Calculated properties

Formula & Space group & Theory & Remark & Result \\
\hline
CrPdPt$_{3}$ & C2/m, #12 & DFT-r2SCAN & - & electrons per atom (filled shells, Cr 3d) 4.9; band centre from the Fermi level (filled shells, Cr 3d) -2.16 eV; electrons per atom (filled shells, Pd 4d) 9.2; band centre from the Fermi level (filled shells, Pd 4d) -2.93 eV; electrons per atom (filled shells, Pt 5d) 9.0; band centre from the Fermi level (filled shells, Pt 5d) -3.40 eV \\
Hf$_{2}$Mn$_{2}$Al & P4/mbm, #127 & DFT-r2SCAN & - & colour CIELAB (L*) 79; colour CIELAB (a*) 0.00; colour CIELAB (b*) 3; colour CIELAB (C*) 3 \\
Ag(BF$_{4}$)$_{3}$ & R3c, #161 & DFT-r2SCAN & - & energy above hull 55 meV/atom; cohesive energy 4.48 eV/atom; density 2.88 g/cm³ \\
Ta$_{4}$NiB & P4/mcc, #124 & DFT-r2SCAN & - & states at the Fermi level per eV per atom of its element (Ta 5d) 0.49; states at the Fermi level per eV per atom of its element (Ni 3d) 0.38; states at the Fermi level per eV per atom of its element (B 2p) 0.077 \\
Na$_{2}$CuNiF$_{7}$ & Imma, #74 & DFT-HSE06 & - & computed least direct gap 1.97 eV \\
Ca$_{2}$Y$_{4}$Sb$_{3}$N$_{2}$ & I4/mmm, #139 & r2SCAN+rVV10 & - & states at Fermi level with spin-orbit coupling 0.25 per eV per atom \\
Ag6GaAl & R-3 & DFT-r2SCAN & - & plasma frequency 6.04 eV; rms Fermi velocity 9.83 ×10⁵ m/s; resistivity times mean free path 13.9 ×10⁻¹⁶ Ω m²; lowest plasma frequency 5.84 eV; highest plasma frequency 6.14 eV; resistivity times mean free path along best axis 13.5 ×10⁻¹⁶ Ω m² \\
Cs$_{2}$Tm$_{2}$HfTe$_{6}$ & C2/m, #12 & DFT-HSE06 & 4f levels left out & computed band gap 1.43 eV \\